{"compound": "zinc-blende InSb", "space_group": "F-43m", "system": "(110) surface, 7.0 Å film", "method": "PBE", "E_vac − E_VBM [eV]": 4.6, "experimental value": "ionisation energy = 4.77 eV (single crystal, (110) face, photoelectric threshold)"}
{"compound": "α-HAlO2", "system": "(1 1 0) facet, film thickness 5.5 Å", "method": "PBE", "remark": "doubtful: the cells may differ in a second way, such as a distortion that only some of them made, so their differences needn't come from the stated change", "E_vac − E_VBM [eV]": 6.9}
{"compound": "titanium(IV) oxide(B)", "space_group": "C2/m", "system": "(1 0 0) facet, film thickness 5.8 Å", "method": "PBEsol", "E_vac − E_VBM [eV]": 8.0, "experimental value": "TiO2 (anatase, I41/amd): ionisation energy = 7.3 eV (valence band maximum relative to vacuum)"}
{"compound": "tetragonal tungstia", "space_group": "P4/ncc", "system": "(1 0 0) facet, film thickness 13.4 Å", "method": "PBE", "E_vac − E_VBM [eV]": 8.6}
{"compound": "4H-zinc monosulfide", "system": "(11-20) facet, film thickness 9.5 Å", "method": "PBE0", "E_vac − E_VBM [eV]": 7.2, "experimental value": "ZnS (phase not stated): ionisation energy = 7.5 eV (photothreshold)"}
{"compound": "LaScAl2O6", "space_group": "Imm2", "system": "(100) surface, 5.3 Å film", "method": "PBEsol", "remark": "doubtful: the cells may differ in a second way, such as a distortion that only some of them made, so their differences needn't come from the stated change", "E_vac − E_VBM [eV]": 5.0}
{"compound": "In2AlSb3", "space_group": "P3m1", "system": "(11-20) facet, film thickness 9.1 Å", "method": "PBE", "E_vac − E_VBM [eV]": 4.5}
{"compound": "B3 magnesium monoxide", "system": "(1 1 0) facet, film thickness 9.6 Å", "method": "r²SCAN+rVV10", "E_vac − E_VBM [eV]": 5.8, "experimental value": "MgO (Fm-3m): ionisation energy = 6.7 eV (MIES)"}